{"formula": "InScAl2N4", "sg": "No. 111", "case": "lattice fixed to that of InGaAl2N4", "xc": "DFT-PBE", "static dielectric constant": 10}
{"formula": "GaAl4P4As", "sg": "No. 160", "case": "at a pressure of 4 GPa", "xc": "DFT-PBEsol", "static dielectric constant": 11}
{"formula": "Ga3InN4", "sg": "No. 8", "xc": "DFT-PBE", "remark": "doubtful", "static dielectric constant": 12}
{"formula": "MgCd2ZnS4", "sg": "I-4", "xc": "DFT-PBE", "static dielectric constant": 9}